{"compound": "cubic Zn(CN)2", "space_group": "P-43m", "method": "DFT-r2SCAN", "maximum electromechanical coupling coefficient k_t² [%]": 0.0, "d33,max [pC/N]": 1.4, "maximum longitudinal piezoelectric constant e33 [C/m²]": 0.02, "maximum longitudinal piezoelectric voltage coefficient [mV m/N]": 54.4, "piezoelectric d coefficient for hydrostatic loading [pC/N]": 0.0, "largest shear piezoelectric strain constant [pC/N]": 2.5}
{"compound": "hexagonal CaB3C3", "space_group": "P-62m", "method": "r2SCAN+rVV10", "net magnetic moment μ [Bohr magnetons per atom]": 0.00}
{"compound": "hexagonal CaGa2As2", "space_group": "P63/mmc", "expt.": "CaGa2As2 (trigonal): density = 4.793 g/cm³ (200 K, calculated from X-ray cell)", "method": "r2SCAN+rVV10", "density [g cm⁻³]": 4.84, "energy relative to the most stable decomposition products [meV per atom]": -27, "cohesive energy per atom [eV/atom]": 3.66}
{"compound": "monoclinic YNiO3", "space_group": "C2/m", "method": "r2SCAN+U", "calculated energy gap [eV]": 0.00}